DFT results

At the PET-MAD-S 1.6 (machine-learned potential) level, In2AlNAs2 (P3m1) (fixed In2AlNSb2 cell) shows a lowest optical phonon at the zone centre (negative if imaginary) of 45.50 cm⁻¹.
At the PBE0+SOC level, Rb2Na4Ag2SO3 (Pm) shows a theoretical band gap of 3.44 eV.
At the DFT (PBEsol) level, K2RuZnC6N6 (Fm-3m) shows a theoretical smallest direct gap of 4.289 eV.
According to PET-OMAD-S (machine-learned potential), In4As3Bi (Amm2) has an energy of formation of -0.10 eV/atom.
According to r²SCAN+D3(BJ)-ATM, Fr2PIBr4 (I4mm) has a hole mass (harmonic mean over directions) of 2.359 m_e and an energy of mixing from Fr2PBr5 and Fr2PI5 in the I4mm structure of 6.592 meV/atom.
At the HISS level, NiAs-type TiSe (P63/mmc) (+2% biaxial strain in the (11-20) plane) (remark: doubtful) shows a mean Fermi velocity of 3.329 10⁵ m/s.
According to r²SCAN-L, AlPSSe3 (P1) (remark: doubtful) has a hole mass (harmonic mean over directions) of 0.916 m_e.
At the SevenNet-l3i5 (machine-learned potential) level, SrBi2HfO6 (strontium bismuth hafnium oxide) (R3) (at 9 GPa) (remark: without LO-TO splitting) shows a top optical phonon of 649 cm-1.
At the DFT (r2SCAN) level, SnGeO4 (Cmmm) shows an energy of formation of -1.79 eV/atom.
At the SevenNet-0 (machine-learned potential) level, Ca2BiIO6 (R3) shows a volume of 16.2 Å³/atom.
At the r²SCAN+SOC level, Sc4Ir3 (R-3m) shows a density of states within about 0.2 eV of the Fermi level of 0.543 states/eV per atom.
According to hybrid DFT (HSE06), Mg3ZnSi2 (magnesium zinc silicide) (Pn-3m) has an energy of formation of -0.09 eV/atom.
At the hybrid DFT (HSE06) level, Y2Pt6B (yttrium platinum boride) (Fm-3m) (fixed Y2Ni6B cell) shows a theoretical band gap of 0.00 eV.
According to hybrid DFT (HSE06), ZnCd3SSe2Te (P1) has a theoretical band gap of 1.71 eV.
According to MACE-MPA-0 (machine-learned potential), intermetallic CrMo3Ru2 (R-3m) has an energy of formation of 0.30 eV/atom.
At the WC level, CsRbZnTe (cesium rubidium zinc telluride) (F-43m) shows a volume of 37.4 Å³/atom.